Simulation summary

With rev-vdW-DF2, we obtain for HCl adsorbed on N-precovered (11.8 nm⁻²) Si-terminated Mo₃Si(110) (cell cross-section 1.35 nm^2) (remark: this method missed its lab check on clean surfaces; the surface itself rearranges; the layer rearranges into a lower form than its reference; an adsorbed state may be short-lived; may include a further rebuilding of the surface) an adsorption energy E_ads (negative = bound) of -0.23 eV and a shift in adsorption energy vs. the clean surface (positive if weaker) of 0.06 eV.